First-principles data

compound, theory, remark, result
"a-Ge–Sb–S (31 at.% Ge, 11 at.% Sb and 58 at.% S)", r2SCAN+rVV10, a learned potential made the glass; this method failed its lab check; its conductivities tend to be low, Allen-Feldman thermal conductivity (100 K) 0.173 W/(m K); Allen-Feldman thermal conductivity (150 K) 0.193 W/(m K); Allen-Feldman thermal conductivity (200 K) 0.203 W/(m K); Allen-Feldman thermal conductivity (250 K) 0.208 W/(m K); Allen-Feldman thermal conductivity (400 K) 0.216 W/(m K); Allen-Feldman thermal conductivity (500 K) 0.217 W/(m K)
amorphous Si67La19Al14 oxynitride with 60% N, r2SCAN+rVV10, a learned potential made the glass; this method failed its lab check; its conductivities tend to be low, Allen-Feldman thermal conductivity (100 K) 0.378 W/(m K); Allen-Feldman thermal conductivity (150 K) 0.583 W/(m K); Allen-Feldman thermal conductivity (200 K) 0.738 W/(m K); Allen-Feldman thermal conductivity (250 K) 0.853 W/(m K); Allen-Feldman thermal conductivity (400 K) 1.06 W/(m K); Allen-Feldman thermal conductivity (500 K) 1.12 W/(m K)
amorphous tin zinc indium oxide (Sn0.4Zn0.36In0.24O1.52), r2SCAN+rVV10, a learned potential made the glass, mean Born charge (In) 3.29 e; mean Born charge (O) -2.10 e; mean Born charge (Sn) 4.01 e; mean Born charge (Zn) 2.19 e
amorphous Si88La6Ta6 oxynitride with 22% N, r²SCAN, a learned potential made the glass, formation energy -2.462 eV/atom
a-NbTiTaTeOx (Nb:Ti:Ta:Te = 19:12:6:63), r2SCAN+rVV10, a learned potential made the glass, mean Born charge (Nb) 6.85 e; mean Born charge (O) -2.41 e; mean Born charge (Ta) 6.51 e; mean Born charge (Te) 4.52 e; mean Born charge (Ti) 5.37 e
a-SiLaSrOx (Si:La:Sr = 71:19:10), r2SCAN+rVV10, a learned potential made the glass; this method failed its lab check; its conductivities tend to be low, Allen-Feldman thermal conductivity (100 K) 0.362 W/(m K); Allen-Feldman thermal conductivity (150 K) 0.485 W/(m K); Allen-Feldman thermal conductivity (200 K) 0.571 W/(m K); Allen-Feldman thermal conductivity (250 K) 0.634 W/(m K); Allen-Feldman thermal conductivity (400 K) 0.746 W/(m K); Allen-Feldman thermal conductivity (500 K) 0.786 W/(m K)
amorphous tin zinc oxide (Sn0.72Zn0.28O1.72), r2SCAN with HSE06's shift, a learned potential made the glass, refractive index at 633 nm 2.085
"Fe–Co–Ta–B metallic glass (46 at.% Fe, 30 at.% Co, 15 at.% Ta and 9 at.% B)", r²SCAN, a learned potential made the glass, density 9.952 g/cm³; mean coordination 12.32; mean bond length 2.575 Å; formation energy 0.046 eV/atom